formula; space group; method; result
LaRhCuSn2 intermetallic; P4/nmm, no. 129; r2SCAN; "volume-normalized absorption cross section of a small nanosphere in water (400–700 nm) 22 μm²/μm³; volume-normalized absorption cross section of a small nanosphere in water (700–1350 nm) 6.9 μm²/μm³"
yttrium cobalt iodide Y7CoI12; R-3, no. 148; r2SCAN+rVV10; "ratio of bulk modulus to shear modulus 1.50; longitudinal speed of sound 2.86 km s⁻¹; S-wave velocity VS 1.70 km s⁻¹; Debye sound velocity vD 1.88 km s⁻¹; Debye temperature (ΘD) 169 K; minimum phonon thermal conductivity 0.32 W/m·K"
ISeTl3; P63/mmc, no. 194; r2SCAN+rVV10 shifted to the HSE06 gap; "n(E ⊥ c) at 589 nm 3.57; refractive index for 589 nm light polarised parallel to the c-axis 3.25"
Y2SnTe; R-3m; r2SCAN+rVV10; "reflectivity for light of wavelength 450 nm 35 %; reflectivity for light of wavelength 550 nm 38 %; reflectivity for light of wavelength 633 nm 39 %; reflectivity for light of wavelength 650 nm 40 %"
lithium silver tin chloride LiAgSnCl4; Imma, no. 74; r2SCAN+rVV10; energy spacing of the two uppermost valence bands 0.00 eV
isokite (CaFMgO4P); -; r2SCAN; energy spacing of the two uppermost valence bands 0.00 eV
HfTi2Fe9; R-3m; r2SCAN; "Bader volume averaged over Hf sites 14.4 Å3; Bader volume averaged over Ti sites 11.0 Å3; Bader volume averaged over Fe sites 13.8 Å3"
Ba2Cu4GeSb3; P-4m2, no. 115; r2SCAN; calculated band-gap energy (incl. SOC) 0.00 eV
LaY9In2 intermetallic; P4/mmm, no. 123; r2SCAN; "per-atom electron population of the occupied La(5d) states 2.7; occupied La 5d band center relative to the Fermi level -0.99 eV; per-atom electron population of the occupied La(4f) states 0.1; occupied La 4f band center relative to the Fermi level -0.55 eV; per-atom electron population of the occupied Y(4d) states 2.0; occupied Y 4d band center relative to the Fermi level -1.08 eV"
GeNTiV; P-3m1, no. 164; r2SCAN; "interband part of Im ε(ω) at a photon energy of 3 eV 12; interband part of Im ε(ω) at a photon energy of 5 eV 11"
barium gold germanide BaAu2Ge2; P4/nmm, no. 129; r2SCAN; "modulus of rigidity 31.0 GPa; Young's modulus E 81.7 GPa; Poisson ratio 0.32; calculated density 9.88 g/cc; inverse volume compressibility 74.3 GPa; Ranganathan–Ostoja-Starzewski anisotropy index 0.23"
barium calcium cobalt oxide BaCaCoO4; P21/m, no. 11; r2SCAN+U; "ratio of bulk modulus to shear modulus 3.15; longitudinal speed of sound 4.40 km s⁻¹; S-wave velocity VS 2.08 km s⁻¹; Debye sound velocity vD 2.34 km s⁻¹; Debye temperature (ΘD) 277 K; minimum phonon thermal conductivity 0.75 W/m·K"
Sr2MgSbAs; Cmc21; r2SCAN+rVV10; "density-of-states mass of conduction electrons 0.50 m_e; effective density of states in the conduction band at room temperature 9e+18 cm^-3; CB1–CB2 separation 0.49 eV; effective mass of a hole (m*h) 0.64 m_e; mh* (DOS) 0.86 m_e; effective density of states in the valence band at room temperature 2e+19 cm^-3"
rubidium gold hydride Rb3AuH4; Pmmn, no. 59; HSE06; "calculated minimum vertical gap between the valence and conduction bands 2.89 eV; calculated band-gap energy (incl. SOC) 2.80 eV; calculated Eg^dir (with SOC) 2.86 eV"
magnesium zinc vanadium oxide Mg14ZnVO16; Pmmm, no. 47; r2SCAN+U; "C11 315 GPa; C12 95.9 GPa; C13 97.4 GPa; C22 313 GPa; C23 100 GPa; C33 312 GPa"
barium strontium germanide Ba2SrGe2; P4/mbm, no. 127; r2SCAN; "Ba 5d projected DOS at the Fermi level (states/eV per Ba atom) 0.69; Sr 4d projected DOS at the Fermi level (states/eV per Sr atom) 0.65; Ge 4s projected DOS at the Fermi level (states/eV per Ge atom) 0.009; Ge 4p projected DOS at the Fermi level (states/eV per Ge atom) 1.20"